CuAuSi$_{2}$ (P2/m)
functional: r2SCAN meta-GGA
nearest neighbours (Si–Si): 2.35 Å
nearest neighbours (Cu–Si): 2.40 Å
nearest neighbours (Au–Si): 2.52 Å

Zr$_{2}$Co (I4/mcm)
functional: r2SCAN meta-GGA
nearest neighbours (Zr–Co): 2.72 Å

SrNiCuAl$_{5}$ (Imm2)
functional: r2SCAN meta-GGA
mean Bader basin volume (Sr): 18.6 Å³
mean Bader basin volume (Ni): 29.7 Å³
mean Bader basin volume (Cu): 27.9 Å³
mean Bader basin volume (Al): 12.9 Å³

Sr$_{2}$Rh (Pnma)
functional: r2SCAN meta-GGA
unscreened plasma energy of free electrons: 2.70 eV
least unscreened plasma energy over polarisations: 2.36 eV
lowest plasmon: 6.48 eV
plasmonic quality −ε1/ε2 at 633 nm: 0.02
sunlight absorbed by an opaque piece: 49 %
daylight through a 10 nm film: 33 %

Y7Bi4 (C2/m)
functional: r2SCAN+rVV10
net spin moment (with spin-orbit coupling): 4.51 μB per formula unit

ScCo$_{4}$Sn (F$\bar{4}$3m)
functional: r2SCAN meta-GGA
colour CIELAB (L*): 84
colour CIELAB (a*): 2
colour CIELAB (b*): 5
colour CIELAB (C*): 5

Fe$_{6}$AlSi (Cmmm)
functional: r2SCAN meta-GGA
magnetisation: 1.80 T
spin polarisation at Fermi level: 18 %
experiment: Fe3Al0.5Si0.5 (alloy, Fm-3m): saturation moment per atom 1.18 μB (spontaneous magnetisation at 300 K, vibrating sample magnetometer)

Ni$_{3}$Zn (C2/m)
functional: r2SCAN meta-GGA
net moment: 0.34 μB/atom

YRu$_{4}$Sn$_{6}$ (I$\bar{4}$2m)
functional: r2SCAN meta-GGA
permittivity at 633 nm (ε1): 11
permittivity at 633 nm (ε2): 15

Hf$_{2}$RhAs (P2$_{1}$/m)
functional: r2SCAN meta-GGA
resistivity times mean free path along worst axis: 20.8 ×10⁻¹⁶ Ω m²

Mn$_{2}$Zn$_{5}$ (C2/c)
functional: r2SCAN meta-GGA
bulk modulus: 91 GPa

MnCl2 (P-3m1)
functional: r2SCAN+U+rVV10
energy of formation: -1.64 eV/atom
experiment: MnCl2 (R-3m): formation enthalpy -482 kJ/mol, or -1.67 eV/atom (298 K)